DFT results

According to r²SCAN, rhombohedral RhCo4 (space group R-3m) has a magnetic moment of 1.64 μB/atom.